| Compound | Space group | Theory | Remark | Result |
|---|---|---|---|---|
| ZnSr2BaSi2O8 | P-3m1, no. 164 | DFT (PBEsol) | doubtful | hole mass (harmonic mean over directions) 3.594 m_e |
| Ba-Lu-Pd-Ga compound BaLuPd2Ga2 | P-3m1, no. 164 | PET-MAD-S 1.6 (machine-learned potential) | - | volume 22.8 Å³ per atom |